Simulation summary

Q: What does vdW-DF-cx give for Tl2MnBr4Cl2 [I4/mmm]?
A: The net magnetic moment μ is 0.33 μ_B/atom.

Q: What does DFT-HSE06 give for In2Al3P2Sb3 [Cm]?
A: The calculated widest band gap in the vicinity of the Fermi level is 0.426 eV and the calculated HOMO-LUMO energy gap ΔE_HL is 0.426 eV.

Q: What does DFT-r2SCAN give for the point defect C_N (site 4 of 4) in InAl3N4 [Pm] (doped with 6.25% carbon)?
A: The cell length a is 5.225 Å, the lattice parameter b is 3.174 Å, the lattice constant c is 5.631 Å, the average bond length at the dopant site (4 nearest neighbors) is 2.025 Å and the change in average atomic volume is 0.746 %.

Task: estimate the N12-SX result for Y5Sc3As4P4 [C2/m].
Answer: volume per atom 21.7 Å³ per atom

Task: estimate the DFT-r2SCAN result for a neutral Rb vacancy (site 2 of 2) in Rb2Po3 [Cc] (30-atom cell, Rb-rich).
Answer: formation energy 2.77 eV

Q: What does r2SCAN+D3(BJ)-ATM give for Ti4SnC2P(11-20) surface [P-6m2] (4.7 Å thick film)?
A: The γ_surf is 2.53 J m-2.

Task: estimate the DFT-HSE06 result for the point defect Cr_Fe in NbFeB4 [P6/mmm] (1 of 4 replaced) (remark: doubtful: it includes the strain energy of another functional's geometry).
Answer: energy of substitution -2.46 eV

Q: What does DFT-r2SCAN give for a substitutional vanadium impurity at the Ga site in InGaS3 [P6_1] (1 of 6 replaced)?
A: The cell length a is 6.791 Å, the lattice constant c is 18.06 Å, the average bond length at the dopant site (4 nearest neighbors) is 2.297 Å and the change in average atomic volume is 0.491 %.

Q: What does DFT-PBEsol give for CrCo8 [I4/mmm] (remark: doubtful)?
A: The N(E) within ~0.4 eV of E_F is 1.265 states/eV per atom, the spin polarization P close to the Fermi level is -45.00 % and the largest single-site spin moment (m_max) is 1.610 μ_B.

Task: estimate the PBEsol+DMFT result for Y2CoAg [P4/mmm].
Answer: maximum dynamically screened moment of a d shell in the paramagnetic state 0.496 μ_B, maximum instantaneous local moment of a d shell 1.504 μ_B and quasiparticle mass enhancement factor m*/m_b 1.587

Task: estimate the BEEF-vdW result for the point defect Br_O in rutile VO2 (1 of 16 replaced).
Answer: N(E) within ~0.4 eV of E_F 0.416 states/eV per atom, spin polarization P close to the Fermi level 87.80 %, total spin magnetic moment of the cell 8.998 μ_B and largest single-site spin moment (m_max) 1.333 μ_B

Q: What does DFT-r2SCAN give for TiVRuSn [F-43m]?
A: The net magnetic moment μ is 0.75 μ_B/atom.